Calculated properties

Na7Al3O8 (P-1), neutral Al vacancy (site 1 of 3), 36-atom cell, from the pure elements | GGA-PBEsol | formation energy: 12.0 eV